[DFT-r2SCAN] ordered Hf₀.₅Zr₀.₅Ag₂ in P4/mmm, no. 123 (remark: elastically unstable): elastic constant (C11) = 133 GPa, elastic constant (C12) = 143 GPa, elastic constant (C13) = 98.8 GPa, elastic constant (C33) = 181 GPa, elastic constant (C44) = 60.7 GPa, elastic constant (C66) = 98.2 GPa
[r²SCAN+rVV10] As2OS2 in P-1: elastic constant (C44) = 30.1 GPa, elastic constant (C55) = 10.3 GPa, elastic constant (C66) = 13.6 GPa, elastic constant (C14) = -3.8 GPa, elastic constant (C15) = 1.5 GPa, elastic constant (C16) = 1.5 GPa
[DFT-r2SCAN] Y₂Fe₂Ge₂C in C2/m, no. 12: elastic constant (C44) = 92.1 GPa, elastic constant (C55) = 60.8 GPa, elastic constant (C66) = 62.1 GPa, elastic constant (C15) = 10.4 GPa, elastic constant (C25) = 8.1 GPa, elastic constant (C35) = -21.2 GPa
[DFT-r2SCAN] Ca₂RhCu in P2₁/m, no. 11: elastic constant (C44) = 28.6 GPa, elastic constant (C55) = 23.1 GPa, elastic constant (C66) = 27.2 GPa, elastic constant (C15) = 3.6 GPa, elastic constant (C25) = -3.3 GPa, elastic constant (C35) = -7.0 GPa
[DFT-r2SCAN] MgZr2Ir3 in P4/mmm: elastic constant (C11) = 239 GPa, elastic constant (C12) = 119 GPa, elastic constant (C13) = 142 GPa, elastic constant (C33) = 227 GPa, elastic constant (C44) = 70.9 GPa, elastic constant (C66) = 79.3 GPa
[r²SCAN+U] CaScMo2O8 in I-4: elastic constant (C11) = 229 GPa, elastic constant (C12) = 127 GPa, elastic constant (C13) = 60.4 GPa, elastic constant (C33) = 155 GPa, elastic constant (C44) = 28.6 GPa, elastic constant (C66) = 6.4 GPa
[DFT-r2SCAN] BaLa2WO7 in P21/c: elastic constant (C44) = 48.6 GPa, elastic constant (C55) = 61.7 GPa, elastic constant (C66) = 66.2 GPa, elastic constant (C15) = -12.8 GPa, elastic constant (C25) = -4.2 GPa, elastic constant (C35) = -13.5 GPa
[DFT-r2SCAN] SmMnSbO in P4/nmm: elastic constant (C11) = 140 GPa, elastic constant (C12) = 43.9 GPa, elastic constant (C13) = 45.3 GPa, elastic constant (C33) = 91.8 GPa, elastic constant (C44) = 31.4 GPa, elastic constant (C66) = 48.6 GPa
[DFT-r2SCAN] Cu₂O in Imma, no. 74: elastic constant (C11) = 70.3 GPa, elastic constant (C12) = 73.7 GPa, elastic constant (C13) = 30.7 GPa, elastic constant (C22) = 355 GPa, elastic constant (C23) = 29.2 GPa, elastic constant (C33) = 36.7 GPa
[DFT-r2SCAN] HfRhIrPt in Pmmm: elastic constant (C44) = 181 GPa, elastic constant (C55) = 187 GPa, elastic constant (C66) = 189 GPa
[r²SCAN+rVV10] PbO in Pmn2₁, no. 31: elastic constant (C44) = 8.2 GPa, elastic constant (C55) = 5.7 GPa, elastic constant (C66) = 6.9 GPa
[r²SCAN+U] FePO₄-II: elastic constant (C44) = 86.6 GPa, elastic constant (C55) = 75.0 GPa, elastic constant (C66) = 67.4 GPa
[DFT-r2SCAN] NaAuS4O14 in P21/c: elastic constant (C46) = 0.0 GPa
[DFT-r2SCAN] SrGa2As2 in P2/m: elastic constant (C44) = 28.3 GPa, elastic constant (C55) = 35.0 GPa, elastic constant (C66) = 60.9 GPa, elastic constant (C15) = 1.8 GPa, elastic constant (C25) = 5.0 GPa, elastic constant (C35) = 3.7 GPa
[DFT-r2SCAN] AlRu₂O₆ in P321, no. 150: elastic constant (C11) = 439 GPa, elastic constant (C12) = 164 GPa, elastic constant (C13) = 187 GPa, elastic constant (C33) = 299 GPa, elastic constant (C44) = 176 GPa, elastic constant (C14) = -1.6 GPa
[r²SCAN+U+rVV10] CrI₂ in C2/m, no. 12: elastic constant (C11) = 28.9 GPa, elastic constant (C12) = 10.2 GPa, elastic constant (C13) = 6.7 GPa, elastic constant (C22) = 72.5 GPa, elastic constant (C23) = 7.9 GPa, elastic constant (C33) = 23.6 GPa
[DFT-r2SCAN] Tm₂Ni₂In in Cmmm, no. 65: elastic constant (C11) = 122 GPa, elastic constant (C12) = 74.9 GPa, elastic constant (C13) = 78.1 GPa, elastic constant (C22) = 152 GPa, elastic constant (C23) = 54.5 GPa, elastic constant (C33) = 122 GPa
[r²SCAN+rVV10] C₁₈H₁₆CoN₆O₂S₂ in P1̄, no. 2: elastic constant (C11) = 61.0 GPa, elastic constant (C12) = 12.6 GPa, elastic constant (C13) = 17.5 GPa, elastic constant (C22) = 20.1 GPa, elastic constant (C23) = 16.0 GPa, elastic constant (C33) = 26.3 GPa
[DFT-r2SCAN] YMg₁₁Ag in C2/m, no. 12: elastic constant (C11) = 89.3 GPa, elastic constant (C12) = 20.7 GPa, elastic constant (C13) = 22.0 GPa, elastic constant (C22) = 83.5 GPa, elastic constant (C23) = 31.2 GPa, elastic constant (C33) = 82.7 GPa
[DFT-r2SCAN] Sc₄SiAsSe₂ in P2/m, no. 10: elastic constant (C11) = 158 GPa, elastic constant (C12) = 44.9 GPa, elastic constant (C13) = 52.7 GPa, elastic constant (C22) = 157 GPa, elastic constant (C23) = 53.7 GPa, elastic constant (C33) = 146 GPa
[r²SCAN+rVV10] C₁₈H₈B₂N₄O₄ in P1̄, no. 2: elastic constant (C44) = 9.3 GPa, elastic constant (C55) = 7.4 GPa, elastic constant (C66) = 7.4 GPa, elastic constant (C14) = -2.1 GPa, elastic constant (C15) = 6.3 GPa, elastic constant (C16) = 0.7 GPa
[DFT-r2SCAN] SrCaGe in P-62m: elastic constant (C11) = 67.7 GPa, elastic constant (C12) = 23.1 GPa, elastic constant (C13) = 18.7 GPa, elastic constant (C33) = 70.3 GPa, elastic constant (C44) = 31.2 GPa
[r²SCAN+U] Ca₂FeVO₆ in P2₁/c, no. 14: elastic constant (C11) = 299 GPa, elastic constant (C12) = 128 GPa, elastic constant (C13) = 120 GPa, elastic constant (C22) = 295 GPa, elastic constant (C23) = 120 GPa, elastic constant (C33) = 315 GPa
[DFT-r2SCAN] BaSnO3 in P21/c: elastic constant (C44) = 48.8 GPa, elastic constant (C55) = 69.1 GPa, elastic constant (C66) = 59.7 GPa, elastic constant (C15) = -4.2 GPa, elastic constant (C25) = -19.9 GPa, elastic constant (C35) = 1.7 GPa